Relaxed structures from a DFT study of AlH(N(CH3)2) adsorbed on Al/Ru-terminated RuAl(110)

They can include metastable forms and reference structures, such as a clean host or a free molecule. Learned potentials proposed many of the starting structures, and made any amorphous part.

A slab (Al33C2H7NRu32), relaxed in rev-vdW-DF2 with the first 32 atoms held:
75
Lattice="10.3674 0 0 -3.4558 9.7744 0 0 0 25" pbc="T T F"
Ru 0.864 1.222 6
Al 3.456 1.222 6
Ru 6.048 1.222 6
Al 8.639 1.222 6
Al 0 3.665 6
Ru 2.592 3.665 6
Al 5.184 3.665 6
Ru 7.776 3.665 6
Ru -0.864 6.109 6
Al 1.728 6.109 6
Ru 4.32 6.109 6
Al 6.912 6.109 6
Al -1.728 8.553 6
Ru 0.864 8.553 6
Al 3.456 8.553 6
Ru 6.048 8.553 6
Al 0 0 8.116
Ru 2.592 0 8.116
Al 5.184 0 8.116
Ru 7.776 0 8.116
Ru -0.864 2.444 8.116
Al 1.728 2.444 8.116
Ru 4.32 2.444 8.116
Al 6.912 2.444 8.116
Al -1.728 4.887 8.116
Ru 0.864 4.887 8.116
Al 3.456 4.887 8.116
Ru 6.048 4.887 8.116
Ru -2.592 7.331 8.116
Al 0 7.331 8.116
Ru 2.592 7.331 8.116
Al 5.184 7.331 8.116
Ru 0.871 1.221 10.21
Al 3.465 1.219 10.217
Ru 6.057 1.22 10.213
Al 8.647 1.232 10.218
Al -0.008 3.655 10.171
Ru 2.591 3.66 10.212
Al 5.184 3.661 10.202
Ru 7.772 3.672 10.21
Ru -0.869 6.106 10.212
Al 1.724 6.104 10.249
Ru 4.311 6.111 10.223
Al 6.905 6.117 10.217
Ru 0.868 8.545 10.222
Al -1.732 8.552 10.202
Al 3.457 8.555 10.21
Ru 6.043 8.561 10.213
Ru 7.785 0.014 12.294
Al 10.348 0.039 12.343
Al 6.954 2.439 12.343
Ru -0.819 2.508 12.299
Ru 4.355 2.455 12.301
Ru 0.81 4.813 12.341
Al 3.426 4.887 12.312
Ru 6.032 4.865 12.292
Al 0.007 7.305 12.308
Ru -2.595 7.369 12.301
Ru -0.881 9.754 12.292
Al 5.167 0.01 12.354
Al 1.778 2.416 12.355
Al 8.595 4.926 12.355
Al 5.198 7.319 12.355
Ru 2.633 7.39 12.429
H 2.842 7.681 14.067
Al 1.703 6.096 14.267
H 0.303 4.236 15.876
N 1.544 5.935 16.036
H 2.748 7.603 16.51
C 0.756 4.878 16.648
C 2.161 6.818 17.01
H 1.377 4.237 17.303
H -0.062 5.293 17.269
H 1.399 7.315 17.642
H 2.84 6.263 17.686

A slab (Al33C2H7NRu32), relaxed in rev-vdW-DF2 with the first 32 atoms held:
75
Lattice="10.3674 0 0 -3.4558 9.7744 0 0 0 25" pbc="T T F"
Ru 0.864 1.222 6
Al 3.456 1.222 6
Ru 6.048 1.222 6
Al 8.639 1.222 6
Al 0 3.665 6
Ru 2.592 3.665 6
Al 5.184 3.665 6
Ru 7.776 3.665 6
Ru -0.864 6.109 6
Al 1.728 6.109 6
Ru 4.32 6.109 6
Al 6.912 6.109 6
Al -1.728 8.553 6
Ru 0.864 8.553 6
Al 3.456 8.553 6
Ru 6.048 8.553 6
Al 0 0 8.116
Ru 2.592 0 8.116
Al 5.184 0 8.116
Ru 7.776 0 8.116
Ru -0.864 2.444 8.116
Al 1.728 2.444 8.116
Ru 4.32 2.444 8.116
Al 6.912 2.444 8.116
Al -1.728 4.887 8.116
Ru 0.864 4.887 8.116
Al 3.456 4.887 8.116
Ru 6.048 4.887 8.116
Ru -2.592 7.331 8.116
Al 0 7.331 8.116
Ru 2.592 7.331 8.116
Al 5.184 7.331 8.116
Ru 0.863 1.238 10.193
Al 3.447 1.22 10.229
Ru 6.041 1.228 10.222
Al -0.002 3.676 10.213
Ru 2.59 3.677 10.211
Al 5.178 3.668 10.197
Ru 7.773 3.653 10.235
Ru -0.86 6.111 10.22
Al 1.729 6.12 10.215
Ru 4.323 6.108 10.209
Al 6.925 6.108 10.226
Al 3.443 8.548 10.175
Ru 6.036 8.537 10.189
Al -1.723 8.55 10.225
Ru 0.86 8.561 10.22
Al 8.632 1.216 10.255
Al -3.443 9.75 12.182
Al 1.743 2.432 12.323
Ru 4.332 2.485 12.294
Ru 0.883 4.901 12.296
Al 3.442 4.924 12.344
Ru 6.036 4.85 12.287
Ru -2.556 7.323 12.342
Al 5.232 7.301 12.332
Ru 2.638 7.384 12.294
Ru -0.865 9.757 12.345
Al 5.15 0.037 12.369
Al 6.94 2.397 12.355
Ru -0.817 2.493 12.422
Al 8.632 4.891 12.367
Al 0.041 7.327 12.355
Ru 4.282 9.692 12.362
H -0.611 2.649 14.107
Al 8.984 0.922 14.222
H 1.829 0.256 14.425
H 7.249 7.899 14.449
N 10.241 0.046 15.279
C 1.214 0.551 15.363
H 1.242 1.648 15.407
H 5.719 8.003 15.39
C 6.748 8.388 15.371
H 1.77 0.126 16.216
H 7.31 8.009 16.242

A slab (Al33C2H7NRu32), relaxed in rev-vdW-DF2 with the first 32 atoms held:
75
Lattice="10.3674 0 0 -3.4558 9.7744 0 0 0 25" pbc="T T F"
Ru 0.864 1.222 6
Al 3.456 1.222 6
Ru 6.048 1.222 6
Al 8.639 1.222 6
Al 0 3.665 6
Ru 2.592 3.665 6
Al 5.184 3.665 6
Ru 7.776 3.665 6
Ru -0.864 6.109 6
Al 1.728 6.109 6
Ru 4.32 6.109 6
Al 6.912 6.109 6
Al -1.728 8.553 6
Ru 0.864 8.553 6
Al 3.456 8.553 6
Ru 6.048 8.553 6
Al 0 0 8.116
Ru 2.592 0 8.116
Al 5.184 0 8.116
Ru 7.776 0 8.116
Ru -0.864 2.444 8.116
Al 1.728 2.444 8.116
Ru 4.32 2.444 8.116
Al 6.912 2.444 8.116
Al -1.728 4.887 8.116
Ru 0.864 4.887 8.116
Al 3.456 4.887 8.116
Ru 6.048 4.887 8.116
Ru -2.592 7.331 8.116
Al 0 7.331 8.116
Ru 2.592 7.331 8.116
Al 5.184 7.331 8.116
Ru 0.86 1.23 10.213
Al 3.452 1.222 10.202
Ru 6.052 1.214 10.222
Al 8.642 1.225 10.21
Al 0.007 3.675 10.218
Ru 2.599 3.665 10.21
Al 5.193 3.662 10.217
Ru 7.785 3.664 10.213
Ru -0.867 6.116 10.21
Al 1.721 6.099 10.172
Ru 4.319 6.103 10.212
Al 6.912 6.105 10.202
Al 3.451 8.546 10.249
Al -1.735 8.56 10.217
Ru 0.858 8.55 10.212
Ru 6.039 8.554 10.223
Ru 2.59 0.038 12.3
Ru 4.303 2.422 12.292
Ru -0.854 2.458 12.295
Al 1.708 2.483 12.343
Al -1.685 4.882 12.343
Ru 6.083 4.898 12.301
Ru 0.909 4.951 12.298
Ru 2.54 7.256 12.343
Al 5.155 7.331 12.311
Ru 7.761 7.309 12.292
Al 1.736 9.748 12.309
Ru 7.818 0.061 12.427
Al 6.895 2.454 12.354
Al 3.506 4.86 12.355
Al -0.043 7.369 12.355
Al -3.441 9.762 12.354
H 8.03 0.356 14.063
Al 3.44 8.539 14.268
H 2.135 6.63 15.906
N 3.304 8.382 16.04
H 7.897 0.328 16.489
C 2.563 7.301 16.668
C 3.891 9.299 17
H 3.214 6.696 17.328
H 1.73 7.688 17.286
H 3.115 9.769 17.635
H 4.598 8.778 17.674
